At the DFT-r2SCAN level, TaWO6 [#225] shows a partial DOS of Ta 5d states at EF per eV and Ta atom of 0.005, a partial DOS of W 5d states at EF per eV and W atom of 0.002 and a partial DOS of O 2p states at EF per eV and O atom of 0.43. At the DFT-r2SCAN level, Y5Zn2Sb [#140] shows a mean Bader atomic volume of yttrium of 19.9 Å3, a mean Bader atomic volume of zinc of 32.2 Å3 and a mean Bader atomic volume of antimony of 43.3 Å3. At the r²SCAN+rVV10 level, Cs2SCl6 [Fm-3m] shows a formation energy per atom of -1.31 eV atom⁻¹. At the r²SCAN+rVV10 level, AgSb4Se7 [#164] shows a G-modulus of 18.0 GPa, an elastic modulus (E) of 46.8 GPa, a Poisson's ratio ν of 0.30, a crystallographic density Dx of 6.15 g/cm3, a bulk modulus (K) of 35.9 GPa and an elastic anisotropy index Aᵁ of 0.89. According to DFT-r2SCAN, chalcopyrite CuAlSe2 has an Al NQCC (absolute value) of 0.580 MHz, a highest-frequency Al NQR line of 0.174 MHz, a zz component of the Se electric-field-gradient tensor in its principal axis system of -10.2 ×10²¹ V/m² and a selenium electric field gradient (EFG) asymmetry parameter of 0.82. At the DFT-r2SCAN level, Y3PdZn8 [#160] shows a partial DOS of Y 4d states at EF per eV and Y atom of 0.93, a partial DOS of Pd 4d states at EF per eV and Pd atom of 0.17 and a partial DOS of Zn 3d states at EF per eV and Zn atom of 0.011. According to DFT-r2SCAN, BaPtF6 [R-3] has an energy separation ΔE to the next valence band of 0.00 eV. According to r²SCAN+rVV10, C12H11N3O3 [#2] has a formation energy per atom of -0.15 eV atom⁻¹. At the DFT-r2SCAN level, Ca5Al5Sn [#187] shows a first-neighbor distance r(Al–Al) of 2.68 Å, a Ca–Al nearest-neighbor distance of 3.07 Å and a Ca–Sn nearest-neighbor distance of 3.21 Å. At the DFT-r2SCAN level, Mn5NiRh4 [#123] shows a local magnetic moment on Ni of 0.99 μB. At the DFT-r2SCAN level, Ba2Ga3Si2 [#12] shows a spectral reflectance R(λ) at 450 nm of 54 %, a spectral reflectance R(λ) at 550 nm of 50 %, a spectral reflectance R(λ) at 633 nm of 48 % and a spectral reflectance R(λ) at 650 nm of 47 %. At the DFT-r2SCAN level, MgNiSn3 [#65] shows a Ni NQCC (absolute value) of 8.35 MHz and a highest-frequency Ni NQR line of 4.22 MHz. According to DFT-HSE06, LiPt4CdP [P4/mmm] has a calculated electronic band gap Eg with SOC included of 0.00 eV. At the DFT-r2SCAN level, La6NiSn2 [#225] shows a formation energy per atom of -0.51 eV atom⁻¹. According to DFT-r2SCAN, Pb2CuPaS5 [#36] has a mean Bader atomic volume of lead of 24.9 Å3, a mean Bader atomic volume of copper of 13.4 Å3, a mean Bader atomic volume of protactinium of 18.6 Å3 and a mean Bader atomic volume of sulfur of 27.1 Å3. According to DFT-r2SCAN, MgTi5N6 [#12] has a G-modulus of 201 GPa, an elastic modulus (E) of 484 GPa, a Poisson's ratio ν of 0.21, a crystallographic density Dx of 5.07 g/cm3, a bulk modulus (K) of 275 GPa and an elastic anisotropy index Aᵁ of 0.02. At the DFT-r2SCAN level, HfMn6Sn6 [#191] shows a Mn NQCC (absolute value) of 29.7 MHz and a highest-frequency Mn NQR line of 8.69 MHz. At the DFT-r2SCAN level, BaSi7N10 [#7] shows a bulk modulus K of 177 GPa. At the DFT-r2SCAN level, Hf2Ag [#139] shows a bulk modulus K of 121 GPa. At the r²SCAN+rVV10 level, CH4FrN3 [#62] shows an average net Bader charge per Fr atom of 0.86 e, an average net Bader charge per C atom of 1.58 e, an average net Bader charge per N atom of -1.35 e and an average net Bader charge per H atom of 0.40 e. According to DFT-r2SCAN, Sr2Pt3InGa4 [P-4m2] has a plasma energy ħω_p of 4.82 eV, a √⟨v_F²⟩ of 6.19 ×10⁵ m/s, a ρλ of 13.4 ×10⁻¹⁶ Ω m², a ħω_p,min of 2.90 eV, a Drude plasma energy (maximum over directions) of 5.54 eV and an electrical resistivity times electron mean free path (ρ·λ) for transport along the best axis of 10.1 ×10⁻¹⁶ Ω m². At the r²SCAN+rVV10 level, CaAcInBr6 [#163] shows a calculated E_gap of 3.58 eV. At the DFT-r2SCAN level, Zr3TaGa2 [#42] shows a formation energy per atom of -0.46 eV atom⁻¹. At the r²SCAN+rVV10 level, the 119Sn Mössbauer spectrum of Sn4Te3S [R-3m] shows a mean isomer shift δ with respect to CaSnO3 or SnO2 of 3.56 mm/s. According to DFT-r2SCAN, Fe5Co4Ge [C2/m] has a saturation magnetic polarisation Js of 2.08 T and a spin polarisation at the Fermi level of 4 %. At the DFT-r2SCAN level, Ca2RhVO6 [P21/c] shows a K/G of 2.20, a longitudinal sound velocity of 7.91 km s⁻¹, a transverse sound velocity of 4.21 km s⁻¹, a mean sound velocity vm of 4.70 km s⁻¹, a ΘD of 631 K and a minimum phonon thermal conductivity of 1.8 W/(m K). At the DFT-r2SCAN level, Ni4Cu3Sn [#51] shows a DOS at the Fermi level (SOC included) of 0.50 per eV per atom. At the DFT-r2SCAN level, CaIrSn [#62] shows a bulk modulus K of 98 GPa. According to DFT-r2SCAN, ZrSbSe [#71] has a plasma energy ħω_p of 1.47 eV, a √⟨v_F²⟩ of 3.43 ×10⁵ m/s, a ρλ of 91.4 ×10⁻¹⁶ Ω m², a ħω_p,min of 0.77 eV, a Drude plasma energy (maximum over directions) of 2.24 eV and an electrical resistivity times electron mean free path (ρ·λ) for transport along the best axis of 42.0 ×10⁻¹⁶ Ω m². According to r²SCAN shifted to the HSE06 gap, SrHClF2 [#11] has a refractive index n (λ → ∞) of 1.61, an electronic part of the relative permittivity (εel) of 2.58, an index of refraction at 589 nm of 1.62, an optical anisotropy Δn in the long-wavelength limit of 0.059, a birefringence Δn at 589 nm of 0.061 and an Abbe value of 64. At the r²SCAN + spin-orbit coupling level, KSbBr2F4 [#84] shows a band gap Eg including spin-orbit coupling (r2SCAN) of 3.25 eV. According to r²SCAN+rVV10, K4Pu3SbTe8 [#166] has a n(K 3p) per atom summed over filled states of 6.0, a mean energy of the filled potassium 3p states measured from the valence band edge of -13.97 eV, a n(Pu 6d) per atom summed over filled states of 2.1, a n(Pu 5f) per atom summed over filled states of 5.4, a mean energy of the filled plutonium 5f states measured from the valence band edge of -0.60 eV and a n(Sb 5s) per atom summed over filled states of 2.0.